Calculated properties

When TiLi2Cs2O4 [#72] is calculated with r2SCAN, the theoretical electronic band gap is 4.78 eV.

When AlZnK3O4 [#23] is calculated with DD-r²SCANH with spin-orbit coupling, the theoretical electronic band gap is 6.05 eV.

When beta-Ga2O3 [C2/m] is calculated with DD-r²SCANH with spin-orbit coupling, the theoretical electronic band gap is 5.58 eV. Experimentally, Ga2O3 (C2/m) has a band gap of 4.6 eV (β).

When AlHF2 [#9] is calculated with HSE06, the theoretical electronic band gap is 6.82 eV.